Simulation summary

reaction Ru(EtCp)2* + O* → Ru(cyclo[C(CHCH3)CHCHCHCH])(EtCp)* + OH* on Ru(0001) precovered with 7.5 O per nm², 1.59 nm² cell by harmonic transition-state theory on optB88-vdW//rev-vdW-DF2 (remark: the same calculation in rev-vdW-DF2 missed its lab check on clean surfaces' barriers; may be too fast, as any rise to the separated fragments isn't counted) -> log10 of the forward rate constant in s⁻¹ at 200 °C, per site at unit coverages -2.7, log10 of the forward rate constant in s⁻¹ at 300 °C, per site at unit coverages 0.1, log10 of the forward rate constant in s⁻¹ at 400 °C, per site at unit coverages 2.1
H_i in a-Ga-Zn-O (Ga:Zn = 1:5), 150-atom sample no. 6 by HSE06 (relaxed in HSE06) + transition-state theory with r2SCAN prefactors (remark: a learned potential made the glass; the activation energy is too high, to judge by measurements) -> activation energy of diffusion for the defect in the +1 charge state, 100–400 °C 1.37 eV, log10 of the pre-exponential factor of the diffusion coefficient in cm²/s, q = +1, from 100 to 400 °C -1.7
bare (111) facet of Cu2O, reaction Cu* + Htfac(g) → Cu(tfac)* + H* (on O) (tfac = trifluoroacetylacetonate) at a top Cu atom (originally bonded to 1 O), 1.24 nm² cell by rev-vdW-DF2//r2SCAN+rVV10 (remark: not checked against measurements) -> reaction energy ΔE for taking up the ligand -1.10 eV
gas-phase dissociative ionization e⁻ + AgMe → Ag⁺ + CH3 + 2 e⁻ by r2SCAN-D4//ωB97X-D3(BJ) (remark: not checked against measurements) -> thermodynamic threshold (T = 0 K) 9.53 eV
non-crystalline InGaZnO4 carrying 6.9 OH per nm² of surface, surface Ga atom (bonded to 4 O, and to N of the adsorbate; 1.0 Å below the adsorbate-free surface's top heavy atom) beside intact adsorbed SiH3(NMe2), coverage 0.86 per nm² by r2SCAN on r2SCAN+rVV10 geometries (remark: one small patch, and a learned potential made the glass; the surface is metastable, as it has a lower form; partly dissociated, with a bond stretched by over 18%) -> initial-state Bader charge of Ga (no core hole) 1.88 e, QTAIM charge of Ga in the presence of the core hole, including the hole's charge 2.26 e
Si2H6 adsorbed on Si-terminated NiSi2(111) precovered with 3.3 acac per nm², 1.54 nm² cell, acac: acetylacetonate by rev-vdW-DF2 -> longest Si-H bond length in the adsorbate 1.50 Å, length of the Si–Si bond in the adsorbed state 2.35 Å
an isolated pair of neutral Y and Bi atoms, lowest electronic state found, head-on collision, by centre-of-mass energy by scalar-relativistic CCSD(T) (remark: not checked against measurements; lacks spin-orbit coupling, which matters here; less sure, as one determinant describes the pair poorly) -> r_min at 10 eV 1.876 Å, r_min at 30 eV 1.604 Å
gas-phase dissociative ionization e⁻ + MoO(acac) → Mo(acac)⁺ + O + 2 e⁻, acac: acetylacetonato by PBE0-D3(BJ)//ωB97X-D3(BJ) (remark: not checked against measurements; a ground state's spin is unsure) -> thermodynamic threshold (T = 0 K) 12.32 eV